Simulation summary

- HfTiO4 (space group I-4m2), at 5 GPa: DFT-LDA (remark: doubtful) lowest optical phonon frequency at Γ (imaginary shown as negative) 65.80 cm⁻¹
- tetragonal Pb2ZrTiO6 (space group I4mm, #107): GGA-PBE volume 14.2 A^3/atom